First-principles data

Calculations on an In atom (neighbours O at 2.01, 2.06, 2.07 and 2.13 Å; nearest metal In at 3.18 Å; 3.41 Å from the defect) at an O vacancy (charge +1; the missing O was bonded to 1 In, 1 Ga and 1 Zn; nearest metals In at 2.3 Å, Zn at 2.3 Å, Ga at 2.6 Å, Zn at 3.2 Å and Zn at 3.4 Å) in underdense amorphous InGaZnO4 of density 5.53 g/cm³ with LAK on r2SCAN geometries (remark: a learned potential made the glass; it may ionize in a larger cell) yield a local s spin magnetization inside the PAW sphere of 0.003 electrons, a spin-up minus spin-down p occupancy of the atom's PAW sphere of -0.001 electrons and a nd↑ − nd↓ in the atom's PAW sphere of -0.001 electrons.